r2SCAN + T-matrix and Boltzmann transport predicts that substitutional oxygen (O_C) in diamond (C) (1 × 10²⁰ cm⁻³ defects in the +1 charge state, 1 unpaired electron each, excluding scattering by free carriers) (remark: this method missed its lab check on dopants that give free carriers; leaves out scattering by the defect's spin or reorientation) has an average inverse relaxation time for phonon-defect scattering at 4 THz (mass term only) of 0.0048 ns⁻¹, an average inverse relaxation time for phonon-defect scattering at 6 THz (mass term only) of 0.026 ns⁻¹, an average inverse relaxation time for phonon-defect scattering at 8 THz (mass term only) of 0.091 ns⁻¹, an average inverse relaxation time for phonon-defect scattering at 12 THz (mass term only) of 0.64 ns⁻¹, an average inverse relaxation time for phonon-defect scattering at 16 THz (mass term only) of 4.0 ns⁻¹ and an average inverse relaxation time for phonon-defect scattering at 24 THz (mass term only) of 10 ns⁻¹. DD-r2SCAN predicts that a substitutional oxygen impurity at the nitrogen site adjacent to a substitutional zinc impurity at the aluminum site (O_N–Zn_Al) in wurtzite AlN (ground-state structure at each charge state q) (remark: not checked against measurements) has a lowest principal value of the force dipole tensor at defect charge q = 0 (positive when it dilates the crystal) of 3.1 eV, a second-largest principal component of the elastic dipole tensor for charge state 0 (positive if the defect expands the lattice) of 3.3 eV and a largest principal value of the elastic dipole tensor in charge state 0 (positive for lattice expansion) of 4.2 eV. HSE06 ΔSCF on r2SCAN+rVV10 geometries gives a Ga atom (in C2H6Ga; bonded to 2 C, and to Si of the surface) of reacted GaMe3 (split into C2H6Ga (on Si) and CH3 (on Si)) on Si(100)-(2×1), with one F on each dimer atom (coverage 0.85 per nm²) (remark: not checked against measurements; other products may be lower) a Ga 2p3/2 CLS (ref. Ga bound to 3 C in GaMe3 gas) of -0.30 eV. PBE0-D3(BJ) on r2SCAN+rVV10 geometries predicts that the reaction Si-N + HF → Si-F + H-N of one molecule with one Si-N bond in hydrogenated amorphous silicon carbonitride (SiCN:H) with 39% H (modelled as Si36N22C28H54) (at one 1.72 Å bond picked as typical, with the attacked Si bonded to 3 N and 1 C, and the leaving N to 1 H and 2 Si at angles of 118° and 128° to the bond) (remark: not checked against measurements; the glass is a bond-switching model) has an initial-state energy (molecule next to the bond) referenced to the free gas and the bare glass of -0.30 eV. ωB97M-V//r2SCAN+rVV10 gives Hf(OMe)4 adsorbed on bare Cu2O(111) (undissociated, 0.81 molecules/nm²) (remark: not checked against measurements; counts from the monomer, though the vapour can be largely dimers) an adsorption energy, defined as E(adsorbate/surface) − E(surface) − E(free adsorbate) of -3.82 eV. r2SCAN+rVV10 gives a surface Hf atom (bonded to 6 O, and to Cl of the adsorbate; 1.9 Å below the adsorbate-free surface's top heavy atom; one of 2 alike) beside intact adsorbed BCl3 on hydroxylated monoclinic HfO2(-111) surface (2.3 terminal OH/nm², 2.3 bridging OH/nm²) (θ = 0.76 nm⁻²) (remark: a bond of the surface opens) a length of the shortest hafnium–oxygen bond of 2.01 Å, a largest bond length d(Hf–O) of 2.27 Å and a distance from surface Hf to the bonded Cl atom of the adsorbate of 3.06 Å. RPBE-D3//r2SCAN+rVV10 gives Ge(100)-(2×1) with one Cl on each dimer atom and adsorbed Si2Cl6 (undissociated, 0.78 molecules/nm²) (remark: not checked against measurements) an adsorption energy, defined as E(adsorbate/surface) − E(surface) − E(free adsorbate) of -0.32 eV. PBE0-D3(BJ)/SMD//B3LYP-D4 with no outer waters gives the aqueous conversion of [InF(H2O)5]²⁺ (octahedral, singlet) to [InF(H2O)6]²⁺ (pentagonal bipyramidal, singlet) (water gained or lost referenced to the liquid) (remark: not checked against measurements) a standard Gibbs energy change at 25 °C of 25.2 kJ/mol.